formula & system & theory & remark & Arrhenius activation energy at 250 °C, relative to the adsorbed state [eV] & log10[k(250 °C)/s⁻¹] for the adsorbed precursor state reacting & lg(k$_{rev}$/s⁻¹), T = 250 °C & log10 of the reaction probability at 250 °C \\
\hline
α-cristobalite SiO2(101) with 4.9 NH2 per nm² & reaction NH2* + aniline → NHPh* + NH3, 1.63 nm² cell, gas at 10 Pa & transition-state theory on rev-vdW-DF2//r2SCAN+rVV10 & this method missed its lab check on sticking probabilities; the slab has a lower form; the surface is metastable, as it has a lower form & 1.38 & -1.6 & -1.2 & -13.4 \\